Calculations on an adatom of Bi on free-standing monolayer phosphorene with HSE06 (remark: such sites, shapes and spins missed their lab check) yield a z(Bi) − z(outer atomic plane), charge state q = 0 of 1.88 Å, a Bader charge of the Bi atom in charge state 0 of 0.28 e, a μ_spin, net, at charge -1 of 0.0 μ_B, a d_min(Bi–P) in charge state -1 of 2.47 Å, a z(Bi) − z(outer atomic plane), charge state q = -1 of 1.82 Å and a Bader charge of the Bi atom in charge state -1 of 0.14 e.
Calculations on copper interstitial in amorphous Hf2Si2O5N2 (cell average, taking the minimum-energy configuration from each cell) with r2SCAN (remark: not checked against measurements; a learned potential made the glass) yield a (+1/+2) CTL above the VBM of 0.57 eV and a (-1/+1) CTL above the VBM of 2.39 eV.